Crystal	Symmetry	Method	E_form [eV atom⁻¹]
SnSi2Ge	Imm2	PET-OMat-S (machine-learned potential)	0.1
HfPdCuIn	F-43m, cubic	DFT-LDA	-0.5